Formula & Theory & Ratio of coherence conductivity κ$_{c}$ to total lattice thermal conductivity κ$_{L}$ at 300 K (BTE with the r2SCAN functional) [%] & Lattice thermal conductivity anisotropy ratio κ$_{max}$/κ$_{min}$ at 300 K (BTE, r2SCAN) & Minimum over directions of the r2SCAN lattice thermal conductivity (LTC) at 300 K [W m⁻¹ K⁻¹] & Mean phonon Γ/ω at 300 K (r2SCAN BTE) [%] & Isotropic average of the lattice thermal conductivity tensor at 300 K (Boltzmann transport, r2SCAN meta-GGA) [W m⁻¹ K⁻¹] \\
\hline
3R-CuO$_{2}$Rh & Boltzmann equation in r2SCAN & 0.10 & 1.01 & 77.5 & 0.60 & 77.63 \\